Computed values

Calculations on Y on Si's site in alpha-quartz SiO2 in P3221 (charge +1, spin 1, about C1 symmetry, nucleus: O with 1 Si at 1.67 Å and 1 Y at 2.38 Å, 2.84 Å from the atom with the most spin) with r2SCAN on HSE06 geometries (remark: a lower, rearranged state exists) yield a nuclear quadrupole coupling constant of ¹⁷O of -12.7 MHz and a net unpaired spin inside the atomic Voronoi polyhedron of 0.777 electrons.